Relaxed structures from a DFT study of Mo(CO)6 adsorbed on α-cristobalite SiO2(101) with 4.9 F per nm²

They can include metastable forms and reference structures, such as a clean host or a free molecule. Learned potentials proposed many of the starting structures, and made any amorphous part.

A slab (C6F8H8MoO62Si32), relaxed in r2SCAN+rVV10 with the first 40 atoms held:
117
Lattice="12.8567 0 0 -2.0524 12.6918 0 0 0 29" pbc="T T F"
H 7.08 2.814 5
H 3.353 5.987 5
H -0.375 9.16 5
H 8.755 12.333 5
H 1.73 0.184 5.474
H 10.859 3.357 5.474
H 7.132 6.53 5.474
H 3.405 9.703 5.474
O 5.86 1.102 6.332
O 2.133 4.275 6.332
O 11.262 7.448 6.332
O 7.535 10.621 6.332
Si 6.589 2.542 6.355
Si 2.862 5.715 6.355
Si -0.866 8.888 6.355
Si 8.264 12.061 6.355
Si 2.254 0.294 6.843
O 9.267 0.518 6.773
Si 11.383 3.467 6.843
O 5.539 3.691 6.773
Si 7.656 6.64 6.843
O 1.812 6.864 6.773
Si 3.929 9.813 6.843
O 10.941 10.037 6.773
O 0 2.816 6.898
O 9.129 5.989 6.898
O 5.402 9.162 6.898
O 1.675 12.335 6.898
Si 5.232 0.017 7.345
O 2.383 1.84 7.29
Si 1.505 3.19 7.345
O 11.512 5.013 7.29
Si 10.634 6.363 7.345
O 7.785 8.186 7.29
Si 6.907 9.536 7.345
O 4.058 11.358 7.29
O 7.806 2.577 7.414
O 4.078 5.75 7.414
O 0.351 8.923 7.414
O 9.48 12.096 7.414
Si 9.104 1.718 7.845
Si 5.376 4.892 7.845
Si 1.649 8.066 7.841
Si 10.779 11.237 7.847
O 10.408 2.674 7.866
O 6.68 5.847 7.866
O 2.954 9.019 7.866
O -0.774 12.192 7.865
O 5.257 0.643 8.835
O 1.535 3.824 8.832
O 10.67 6.994 8.833
O 6.938 10.157 8.837
O 8.907 1.12 9.329
O 5.177 4.297 9.33
O 1.44 7.474 9.325
O 10.584 10.642 9.333
Si 4.727 0.341 10.329
O 0.278 2.066 10.292
Si 0.999 3.511 10.321
O 9.399 5.259 10.307
Si 10.132 6.698 10.324
O 5.693 8.421 10.342
Si 6.41 9.869 10.335
O 1.971 11.578 10.321
Si 9.532 1.261 10.815
O 3.658 1.465 10.768
Si 5.799 4.42 10.818
O -0.071 4.635 10.763
O 3.554 6.951 10.828
Si 2.076 7.594 10.804
O 9.083 7.842 10.758
Si -1.647 10.778 10.82
O 5.355 11.011 10.76
O 11.004 0.603 10.866
O 7.279 3.776 10.86
O -0.172 10.128 10.865
O 9.675 2.812 11.241
Si 12.51 0.972 11.295
Si 8.782 4.147 11.295
O 5.931 5.967 11.268
Si 5.047 7.307 11.308
O 2.207 9.133 11.277
Si 1.331 10.482 11.314
O -1.511 12.326 11.256
O 5.955 0.399 11.373
O 2.222 3.554 11.37
O 11.356 6.728 11.375
O 7.637 9.921 11.381
O 8.56 0.478 11.829
Si 3.515 2.699 11.805
O 4.841 3.604 11.816
Si -0.207 5.869 11.793
O 1.118 6.776 11.803
Si 8.931 9.062 11.806
O 10.24 9.991 11.834
Si 5.199 12.237 11.802
F 12.536 1.566 12.751
F 8.806 4.721 12.759
F 5.029 7.875 12.776
F 1.366 11.066 12.774
F 8.712 8.491 13.249
F 4.983 11.677 13.247
F 3.295 2.144 13.253
F -0.403 5.328 13.254
O 3.239 5.475 13.669
O -0.16 8.637 13.811
C 2.756 6.169 14.441
C 0.601 8.188 14.539
O 4.068 9.658 15.186
C 3.303 8.847 15.423
Mo 1.93 7.378 15.867
C 0.561 5.899 16.288
O -0.195 5.077 16.511
C 3.238 6.573 17.238
C 1.137 8.565 17.352
O 3.961 6.127 17.999
O 0.705 9.218 18.18

A slab (C6F8H8MoO62Si32), relaxed in r2SCAN+rVV10 with the first 40 atoms held:
117
Lattice="12.8567 0 0 -2.0524 12.6918 0 0 0 29" pbc="T T F"
H 7.08 2.814 5
H 3.353 5.987 5
H -0.375 9.16 5
H 8.755 12.333 5
H 1.73 0.184 5.474
H 10.859 3.357 5.474
H 7.132 6.53 5.474
H 3.405 9.703 5.474
O 5.86 1.102 6.332
O 2.133 4.275 6.332
O 11.262 7.448 6.332
O 7.535 10.621 6.332
Si 6.589 2.542 6.355
Si 2.862 5.715 6.355
Si -0.866 8.888 6.355
Si 8.264 12.061 6.355
Si 2.254 0.294 6.843
O 9.267 0.518 6.773
Si 11.383 3.467 6.843
O 5.539 3.691 6.773
Si 7.656 6.64 6.843
O 1.812 6.864 6.773
Si 3.929 9.813 6.843
O 10.941 10.037 6.773
O 0 2.816 6.898
O 9.129 5.989 6.898
O 5.402 9.162 6.898
O 1.675 12.335 6.898
Si 5.232 0.017 7.345
O 2.383 1.84 7.29
Si 1.505 3.19 7.345
O 11.512 5.013 7.29
Si 10.634 6.363 7.345
O 7.785 8.186 7.29
Si 6.907 9.536 7.345
O 4.058 11.358 7.29
O 7.806 2.577 7.414
O 4.078 5.75 7.414
O 0.351 8.923 7.414
O 9.48 12.096 7.414
Si 9.104 1.72 7.841
Si 5.376 4.891 7.846
Si 1.649 8.064 7.844
Si 10.778 11.238 7.846
O 10.408 2.674 7.867
O 6.68 5.846 7.865
O 2.953 9.019 7.866
O -0.775 12.193 7.865
O 5.268 0.65 8.832
O 1.535 3.811 8.837
O 10.654 6.983 8.838
O 6.939 10.172 8.831
O 8.895 1.126 9.324
O 5.178 4.298 9.332
O 1.45 7.467 9.329
O 10.581 10.644 9.332
Si 4.72 0.352 10.319
O 0.27 2.089 10.342
Si 1.002 3.529 10.334
Si 10.131 6.696 10.337
O 5.69 8.408 10.287
Si 6.4 9.858 10.318
O 1.926 11.608 10.292
O 9.425 5.242 10.353
O 11 0.601 10.84
Si 9.523 1.245 10.806
O 3.675 1.499 10.752
Si 5.803 4.432 10.819
O -0.045 4.681 10.755
Si 2.079 7.614 10.812
O 9.067 7.829 10.769
Si -1.659 10.777 10.822
O 5.322 10.976 10.756
O 7.279 3.783 10.858
O 3.552 6.957 10.86
O -0.184 10.124 10.874
O 2.22 9.167 11.233
Si 12.494 0.969 11.31
O 9.654 2.785 11.278
Si 8.778 4.133 11.324
O 5.942 5.979 11.259
Si 5.059 7.32 11.292
Si 1.323 10.499 11.292
O -1.521 12.326 11.261
O 5.938 0.37 11.376
O 2.226 3.573 11.383
O 11.365 6.763 11.373
O 7.618 9.908 11.372
O 8.557 0.428 11.798
Si 3.523 2.715 11.804
O 4.831 3.647 11.83
Si -0.199 5.903 11.8
O 1.113 6.832 11.832
Si 8.914 9.059 11.808
O 10.231 9.977 11.826
Si 5.184 12.208 11.789
F 5.084 7.919 12.746
F 12.481 1.535 12.779
F 8.794 4.692 12.795
F 1.363 11.079 12.753
F 3.308 2.141 13.245
F -0.414 5.34 13.244
F 4.991 11.661 13.248
F 8.694 8.499 13.254
O 7.113 2.243 13.748
O 8.584 11.886 13.74
C 7.877 1.828 14.493
C 8.067 12.585 14.485
O 11.237 3.473 15.102
C 10.516 2.633 15.372
Mo 9.217 1.112 15.859
C 5.866 12.27 16.304
O 5.148 11.416 16.536
C 10.541 0.439 17.287
C 8.323 2.303 17.282
O 11.272 0.075 18.083
O 7.824 2.958 18.07

A slab (C6F8H8MoO62Si32), relaxed in r2SCAN+rVV10 with the first 40 atoms held:
117
Lattice="12.8567 0 0 -2.0524 12.6918 0 0 0 29" pbc="T T F"
H 7.08 2.814 5
H 3.353 5.987 5
H -0.375 9.16 5
H 8.755 12.333 5
H 1.73 0.184 5.474
H 10.859 3.357 5.474
H 7.132 6.53 5.474
H 3.405 9.703 5.474
O 5.86 1.102 6.332
O 2.133 4.275 6.332
O 11.262 7.448 6.332
O 7.535 10.621 6.332
Si 6.589 2.542 6.355
Si 2.862 5.715 6.355
Si -0.866 8.888 6.355
Si 8.264 12.061 6.355
Si 2.254 0.294 6.843
O 9.267 0.518 6.773
Si 11.383 3.467 6.843
O 5.539 3.691 6.773
Si 7.656 6.64 6.843
O 1.812 6.864 6.773
Si 3.929 9.813 6.843
O 10.941 10.037 6.773
O 0 2.816 6.898
O 9.129 5.989 6.898
O 5.402 9.162 6.898
O 1.675 12.335 6.898
Si 5.232 0.017 7.345
O 2.383 1.84 7.29
Si 1.505 3.19 7.345
O 11.512 5.013 7.29
Si 10.634 6.363 7.345
O 7.785 8.186 7.29
Si 6.907 9.536 7.345
O 4.058 11.358 7.29
O 7.806 2.577 7.414
O 4.078 5.75 7.414
O 0.351 8.923 7.414
O 9.48 12.096 7.414
Si 9.104 1.718 7.846
Si 5.377 4.891 7.845
Si 1.649 8.064 7.846
Si 10.778 11.239 7.841
O 10.408 2.673 7.866
O 6.68 5.847 7.865
O 2.953 9.02 7.865
O -0.773 12.192 7.866
O 5.262 0.637 8.838
O 1.528 3.814 8.836
O 10.665 6.997 8.831
O 6.941 10.167 8.832
O 8.907 1.124 9.333
O 5.179 4.294 9.329
O 1.45 7.471 9.331
O 10.569 10.647 9.325
Si 4.728 0.357 10.335
O 0.287 2.07 10.334
Si 0.996 3.523 10.332
O 9.401 5.244 10.291
Si 10.123 6.689 10.319
O 5.654 8.44 10.302
Si 6.394 9.876 10.321
O 1.947 11.607 10.346
Si 9.53 1.263 10.82
O 3.679 1.509 10.753
Si 5.802 4.442 10.814
O -0.068 4.655 10.763
Si 2.066 7.602 10.822
O 9.053 7.816 10.754
O -0.183 10.124 10.84
Si -1.659 10.77 10.806
O 5.351 11.026 10.75
O 11.004 0.612 10.867
O 7.273 3.781 10.871
O 3.542 6.952 10.873
O 5.945 5.995 11.233
Si 12.506 0.966 11.319
O 9.669 2.813 11.252
Si 8.78 4.15 11.296
Si 5.048 7.327 11.296
O 2.202 9.151 11.263
Si 1.312 10.487 11.312
O -1.525 12.311 11.274
O 5.951 0.405 11.384
O 2.224 3.582 11.376
O 11.34 6.733 11.374
O 7.614 9.899 11.377
O 8.555 0.482 11.833
Si 3.521 2.729 11.8
O 4.828 3.665 11.831
Si -0.219 5.883 11.805
O 1.099 6.8 11.823
Si 8.912 9.045 11.79
O 10.232 9.959 11.802
Si 5.197 12.24 11.804
F 12.537 1.538 12.785
F 8.811 4.743 12.752
F 5.083 7.901 12.759
F 1.298 11.049 12.783
F 3.31 2.162 13.243
F 8.719 8.496 13.248
F 4.982 11.663 13.244
F -0.436 5.32 13.251
O -0.565 8.68 13.727
O 8.849 11.814 13.762
C -1.067 9.384 14.477
C 9.606 11.382 14.505
O 2.224 0.222 15.131
C -0.577 12.095 15.39
Mo 10.927 10.617 15.863
C 9.568 9.136 16.303
O 8.812 8.314 16.534
C -0.63 9.87 17.276
C 10.099 11.833 17.304
O 0.086 9.461 18.063
O 9.645 12.505 18.105
